First-principles data

Compound, Symmetry, Case, experiment, Functional, Remark, Result
SrHOI, C2/m, "neutral H vacancy, 32-atom cell", -, N12, -, total magnetization of the cell 1.004 Bohr magnetons; highest spin magnetic moment among all atomic sites 0.561 Bohr magnetons
Fe (iron), -, "(0001) film, roughly 8 angstroms thick", -, AM05, -, DOS within ~0.2 eV of EF 1.490 states/eV per atom; near-EF spin polarization 5.59 %; highest spin magnetic moment among all atomic sites 1.173 Bohr magnetons
Ti3Ni2Si3 (titanium nickel silicide), "Cmcm, no. 63", "neutral Ti monovacancy (15-fold site), 48 atoms/cell", -, r2SCAN+rVV10, -, DOS within ~0.4 eV of EF 0.613 states/eV per atom
rhombohedral perovskite lanthanum aluminate, -, "Ta on the La site, substituted fraction x = 1/8", "undoped LaAlO3 (perovskite, R-3c): band gap = 5.6 eV", PBE0, -, computed largest energy gap near the Fermi level 3.782 eV; computed HOMO-LUMO gap 2.154 eV; total magnetization of the cell 2 Bohr magnetons; highest spin magnetic moment among all atomic sites 1.398 Bohr magnetons
LiIn5S4Se4, "P-42m, no. 111", -, -, PBEsol0, -, computed VBM–CBM gap 2.65 eV
Ti6Ga2N, P4/mmm, "Si substituting for Ga, 1 in 8", -, LDA, doubtful: it includes the strain energy of another functional's geometry, energy of substitution -0.31 eV
HfPd5Zn intermetallic, "P4/mmm, no. 123", "neutral Pd monovacancy (12-fold site), vs. pure elements, 28 atoms/cell", -, HSE06, doubtful: it includes the strain energy of another functional's geometry, formation energy 1.91 eV
Hf4Zr2GaBi2, Amm2, -, -, LDA, doubtful: it includes the strain energy of another functional's geometry, formation energy from the elements -0.41 eV/atom
La5Ag2Zn intermetallic, "I4/mcm, no. 140", "neutral Ag monovacancy, vs. pure elements, 32 atoms/cell", -, HSE06, doubtful: it includes the strain energy of another functional's geometry, formation energy 1.02 eV
KNaZnO2 (potassium sodium zinc oxide), "C2/c, no. 15", "(001) surface plane, thickness t = 8.9 Å", -, HSE06, -, computed VBM–CBM gap 3.00 eV
Ti4ZnGeC2, "P-6m2, no. 187", "F on the C site, substituted fraction x = 1/8", -, PBEsol, -, energy of substitution -1.14 eV
Ir2B3 (iridium boride), "P63/mmc, no. 194", "(10-10) surface plane, thickness t = 5.4 Å", -, HSE06, doubtful: it includes the strain energy of another functional's geometry, surface energy per unit area 1.63 J m⁻²
Y4PtGa3, P1, "neutral Pt interstitial, 32-atom cell", -, PBEsol, -, DOS within ~0.4 eV of EF 0.784 states/eV per atom
Ca2Pd4ZnSb3, P-4m2, -, -, AM05, -, DOS within ~0.4 eV of EF 0.427 states/eV per atom
LiAgC2 (lithium silver carbide), "P-6m2, no. 187", "(11-20) surface plane, thickness t = 9.4 Å", -, HSE06, -, computed VBM–CBM gap 2.65 eV
Zr2Ti2BiSb (zirconium titanium bismuth antimonide), "I4mm, no. 107", "(100) surface plane, thickness t = 6.0 Å", -, LDA, -, DOS within ~0.2 eV of EF 1.533 states/eV per atom
(010)-oriented ordered CaS0.8Se0.2 surface, "C2/m, no. 12", thickness t = 8.0 Å, -, HSE12s, -, E_vac − E_CBM 1.94 eV
LaPd2F8 (lanthanum palladium fluoride), "C2/m, no. 12", "Ni on the Pd site, substituted fraction x = 1/6", -, PBEsol, doubtful, near-EF spin polarization -24.15 %; total magnetization of the cell 2.099 Bohr magnetons
ThNAt, "P4/nmm, no. 129", "sheet, 3-layer slab", -, MS0, -, E_vac − E_CBM 2.85 eV
Ta2Al intermetallic, "I41/amd, no. 141", "neutral Ta monovacancy (next to 4 Al and 8 Ta), 24 atoms/cell", -, HSE06, -, DOS within ~0.4 eV of EF 0.437 states/eV per atom
La4Ga3Sn intermetallic, "Pmm2, no. 25", "Cd on the Ga site (site 1 of 3), substituted fraction x = 1/12", -, r2SCAN+D3(BJ)-ATM, -, DOS within ~0.4 eV of EF 0.891 states/eV per atom
AuZn5, P-62m, -, -, HSE03, -, DOS within ~0.2 eV of EF 0.142 states/eV per atom
Ni3Cu4, C2/m, "(100) surface, 8.2 Å film", -, PBEsol, -, electron work function 4.78 eV
ZrPdTe4 (zirconium palladium telluride), "P-3m1, no. 164", "neutral Te-on-Zr antisite defect, 24 atoms/cell", -, LDA, -, DOS within ~0.4 eV of EF 0.447 states/eV per atom